| Compound | Space group | Functional | Volume [Å³ per atom] |
|---|---|---|---|
| As3K2SbTe2 | P-1 | r²SCAN+rVV10 | 32.6 |
| Br5K2La2O2 | I4/mmm | r2SCAN | 27.5 |